DFT results

| compound | theory | remark | BDE(0 K) [eV] |
|---|---|---|---|
| the gas-phase dissociation VI4 → VI3 + I | PBE0-D3(BJ)//ωB97X-D3(BJ) | not checked against measurements | 1.79 |
| reaction SiF₃(NiPr₂)(g) → SiF₂(NiPr₂)(g) + F(g) | B2GP-PLYP-D3(BJ)//ωB97X-D3(BJ) | not checked against measurements | 6.95 |